Calculated properties

With derived from AMSET without the carriers' screening of phonons (r2SCAN's bands fitted to HSE06's, with spin-orbit coupling), and from the phonons' Boltzmann equation (r2SCAN+rVV10), we obtain for Se2S [P2_1/c] (temperature: 900, bands: hse06, carriers: electrons, doping: 19) a dimensionless figure of merit at 900 K, optimised over electron concentration, with the phonon thermal conductivity scaled from 300 K of 1.41.
Calculations on the (103) surface of LiZn2AlS4 [I-4] with r2SCAN yield an E_surf of 0.71 J m-2.
With strained cells' stresses (r2SCAN), we obtain for Tl2CuCdScTe4 [Cm] a longitudinal modulus used as AMSET input of 49 GPa.
Calculations on FrPbAt3 [R-3c] with r2SCAN+rVV10 yield an average volume per atom of 51.8 A^3/atom.
With r2SCAN, we obtain for nickel titanium telluride (NiTiTe3) [R-3] a theoretical density of 6.63 g/cc, an E_compound − E_competing phases of 96 meV atom⁻¹, a cohesive energy per atom of 3.71 eV atom⁻¹ and a N(E_F) of 0.34 per eV per atom.
Calculations on Sc3HfN4 [Pm-3m] with r2SCAN yield a spin polarization of the current (negative for minority spin) of 0.00 %, a smallest unscreened plasma frequency for any polarisation direction of 5.07 eV, an ω_p (maximum over directions) of 5.07 eV, a bulk resistivity times mean free path, ρ_0λ of 17.6 10⁻¹⁶ Ω m², a minimum ρλ over the transport axes of 17.6 10⁻¹⁶ Ω m² and a resistivity × electron MFP, worst axis of 17.6 10⁻¹⁶ Ω m².
With r2SCAN+rVV10, we obtain for Rb6PdGe4Cl24 [C2/m] a theoretical density of 2.92 g/cc and a cohesive energy per atom of 3.15 eV atom⁻¹.
With HSE06 with spin-orbit coupling where it matters, at 300 K, we obtain for Hf3OS5 [Cm] (carriers: electrons) a m*_DOS,e (HSE06) of 1.50 m_e.